Ir3Ac4 [I-43d, #220]
functional: r2SCAN
mean atomic volume: 29 Å^3/atom

RuTc4 [P-3m1, #164]
functional: r2SCAN+rVV10
net spin moment: 0.0 μ_B/atom

PtMgLiSb [F-43m, #216]
functional: r2SCAN
width of the photon-energy interval showing hyperbolic behaviour: 0.00 eV
CIE 1976 a,b chroma: 1
L*: 72
red–green coordinate a*: 0.00
b*: -1
minimum plasma energy over polarizations: 2.50 eV

NiSi [P-62m, #189]
functional: r2SCAN
remark: the magnetic order is undecided
net spin moment: 0.1 μ_B/atom